First-principles data

Formula & System & Theory & Remark & Result \\
\hline
amorphous In-Ga mixed oxide with a molar In-to-Ga ratio of 3:1 & O atom (bonded to 3 In and 1 Ga; 3.09 Å from the defect) at an O vacancy (charge 0; the missing O was bonded to 2 In and 1 Ga; nearest metals In at 1.6 Å, Ga at 1.6 Å, In at 2.3 Å, In at 3.2 Å and Ga at 3.5 Å) & LAK on r2SCAN geometries & such values missed their lab check; a learned potential made the glass; the sign means little, as η is near 1 & electric quadrupole coupling constant C_Q of the O-17 nucleus -1.35 MHz \\
amorphous In-Zn mixed oxide with a molar In-to-Zn ratio of 1:2 & O atom (bonded to 1 In and 3 Zn at 1.92 to 2.22 Å), defect-free, quenched sample 6 & HSE06 on r2SCAN geometries & such values missed their lab check; a learned potential made the glass & electric quadrupole coupling constant C_Q of the O-17 nucleus -2.08 MHz \\
amorphous In-Ga oxide (In:Ga = 2:1) & O atom (bonded to 4 In at 2.12 to 2.27 Å), defect-free, quenched sample 8 & r2SCAN & such values missed their lab check; a learned potential made the glass & electric quadrupole coupling constant C_Q of the O-17 nucleus 3.73 MHz; quadrupolar asymmetry 0.15 \\
amorphous In-Zn mixed oxide with a molar In-to-Zn ratio of 1:5 & O atom (bonded to 1 In and 3 Zn; 3.03 Å from the defect) at an O vacancy (charge +2; the missing O was bonded to 2 In and 2 Zn; nearest metals In at 2.2 Å, Zn at 2.2 Å, In at 2.4 Å, Zn at 2.5 Å and Zn at 3.2 Å) & LAK on r2SCAN geometries & such values missed their lab check; a learned potential made the glass; the structure isn't a minimum in HSE06 & electric quadrupole coupling constant C_Q of the O-17 nucleus -1.58 MHz \\
a-InGaZnO (In:Ga:Zn = 2:1:3) & O atom (bonded to 1 In and 3 Zn; 3.06 Å from the defect) at interstitial H (charge -1; as a hydroxyl; nearest metals Zn at 2.2 Å, In at 2.4 Å, In at 2.6 Å, Zn at 2.7 Å and Zn at 2.8 Å) & LAK on r2SCAN geometries & such values missed their lab check; a learned potential made the glass; it may ionize in a larger cell; metals trap two of the electrons, and in HSE06 such forms are almost never as stable as charge +1 & electric quadrupole coupling constant C_Q of the O-17 nucleus -3.25 MHz \\
a-InGaZnO (In:Ga:Zn = 3:1:1) & O atom (bonded to 2 In and 1 Ga; 2.86 Å from the defect) at an O vacancy (charge +2; the missing O was bonded to 3 In and 1 Zn; nearest metals Zn at 2.1 Å, In at 2.3 Å, In at 2.4 Å, In at 2.6 Å and Ga at 3.8 Å) & LAK on r2SCAN geometries & such values missed their lab check; a learned potential made the glass & electric quadrupole coupling constant C_Q of the O-17 nucleus 5.99 MHz \\
amorphous Ga$_{2}$O$_{3}$ & O atom (bonded to 3 Ga at 1.81 to 2.05 Å) (the higher in coupling of 2 such), defect-free, quenched sample 8 & r2SCAN & such values missed their lab check; a learned potential made the glass & electric quadrupole coupling constant C_Q of the O-17 nucleus 5.37 MHz; quadrupolar asymmetry 0.37 \\
amorphous In-Ga-Zn oxide (In:Ga:Zn = 3:2:1) & O atom (of a hydroxyl; neighbours Ga at 1.95 Å (which has 4 O), In at 2.20 Å (5 O), In at 2.35 Å (6 O); H at 0.990 Å; 0.99 Å from the defect) at interstitial H (charge +1; as a hydroxyl; nearest metals Ga at 2.4 Å, In at 2.5 Å, In at 2.8 Å, In at 2.9 Å and In at 3.0 Å) & LAK on r2SCAN geometries & such values missed their lab check; a learned potential made the glass; the sign means little, as η is near 1 & electric quadrupole coupling constant C_Q of the O-17 nucleus -5.01 MHz; quadrupolar asymmetry 0.76 \\
amorphous In$_{2}$O$_{3}$ & O atom (bonded to 4 In; 3.02 Å from the defect) at interstitial H (charge -1; as a hydroxyl; nearest metals In at 2.3 Å, In at 2.7 Å, In at 2.7 Å, In at 2.8 Å and In at 3.1 Å) & HSE06 on r2SCAN geometries & such values missed their lab check; a learned potential made the glass; it may ionize in a larger cell; metals trap two of the electrons, and in HSE06 such forms are almost never as stable as charge +1; includes a lasting rearrangement of the glass & electric quadrupole coupling constant C_Q of the O-17 nucleus 1.92 MHz \\
amorphous In-Ga-Zn oxide (In:Ga:Zn = 1:4:1) & O atom (bonded to 1 In, 2 Ga and 1 Zn; to 1 In, 1 Ga and 1 Zn without the defect; 2.89 Å from the defect) at an O vacancy holding one H (charge -1; as H on metal; the missing O was bonded to 1 In, 1 Ga and 2 Zn; nearest metals Zn at 1.9 Å, Zn at 2.0 Å, Ga at 2.2 Å, In at 2.2 Å and Ga at 3.4 Å) & r2SCAN & such values missed their lab check; a learned potential made the glass; metals trap two of the electrons, and in HSE06 such forms are almost never as stable as charge +1; includes a lasting rearrangement of the glass & electric quadrupole coupling constant C_Q of the O-17 nucleus 2.98 MHz; quadrupolar asymmetry 0.83 \\
amorphous In-Zn mixed oxide with a molar In-to-Zn ratio of 1:3 & O atom (bonded to 4 Zn; 2.73 Å from the defect) at an O vacancy with one H 3.0 Å away (charge -1; as H on metal; the missing O was bonded to 1 In and 3 Zn; the metals nearest to the vacant site are Zn at 1.4 Å, Zn at 1.5 Å, In at 2.1 Å, Zn at 2.5 Å and Zn at 3.2 Å) & LAK on r2SCAN geometries & such values missed their lab check; a learned potential made the glass; it may ionize in a larger cell; metals trap two of the electrons, and in HSE06 such forms are almost never as stable as charge +1 & electric quadrupole coupling constant C_Q of the O-17 nucleus 2.81 MHz \\
amorphous InGaZnO4 of low density (5.24 g/cm³) & O atom (bonded to 2 In and 2 Zn; 3.21 Å from the defect) at an O vacancy holding one H (charge -1; as H on metal; the missing O was bonded to 2 In and 1 Zn; nearest metals In at 1.5 Å, In at 1.8 Å, Zn at 2.1 Å, Ga at 3.3 Å and Zn at 3.5 Å) & LAK on r2SCAN geometries & such values missed their lab check; a learned potential made the glass; it may ionize in a larger cell; metals trap two of the electrons, and in HSE06 such forms are almost never as stable as charge +1 & electric quadrupole coupling constant C_Q of the O-17 nucleus -3.56 MHz \\